The (110) surface of zinc-blende GaAs [F-43m] (ending in GaAs over GaAs, from the bulk band edges) was studied in HSE06, where its electron affinity equals 3.94 eV. Experiment gives the (110) surface of GaAs (F-43m) an electron affinity of 4.07 eV (single crystal, (110) face, photoelectric threshold minus gap). Within r2SCAN+rVV10, the (001) surface of K4Ru2OCl10 [I4/mmm] (ending in half a plane of K over Cl, from the bulk band edges) is found to have an electron affinity of 4.54 eV. Within r2SCAN+U, the (010) surface of NbMoO4 [Cmmm] (ending in O over NbMoO2, from the bulk band edges) is found to have an electron affinity of 4.60 eV. The (100) surface of Zn2GeAs4 [Pnma] (ending in As over Zn2GeAs, from the bulk band edges) was studied in r2SCAN, where its electron affinity equals 4.40 eV. Within HSE06, a (011) slab of potassium aurate(III) [Pmmm] (top layer O, then KAu, from the bulk band edges) is found to have an electron affinity of 3.16 eV. The (12-1) surface of BaMn(PO4)F2 [P21/c] (ending in F over F (out of OF), O, 2 Mn and O, from the bulk band edges) was studied in HSE06, where its electron affinity equals 4.49 eV. Within r2SCAN, Ag$_2$SrS$_2$(10-11) [P-3m1] (top layer Ag, then S, from the bulk band edges) is found to have an electron affinity of 3.44 eV. The (11-20) surface of BaB12H12 [P31c] (ending in half a plane of H over half a plane of H, half a plane of H, B, BH, B, half a plane of H and B, from the bulk band edges) was studied in HSE06, where its electron affinity equals 1.48 eV. Within HSE06, CrSiF$_6$(10-1) [P-1] (top layer F, then F and F, from the bulk band edges) is found to have an electron affinity of 2.52 eV. Within HSE06, the (001) surface of Cu2MgSiTe3S [Cm] (ending in half a plane of Cu over Te, from the bulk band edges) is found to have an electron affinity of 3.41 eV. Within HSE06, SnScAgS$_4$(001) [Imma] (top layer Sn$_2$S$_4$, then Ag, from the bulk band edges) is found to have an electron affinity of 5.43 eV. The (001) surface of AgCuIn2Te4 [I-4] (ending in half a plane of Te over AgIn, from the bulk band edges) was studied in r2SCAN+rVV10, where its electron affinity equals 4.08 eV.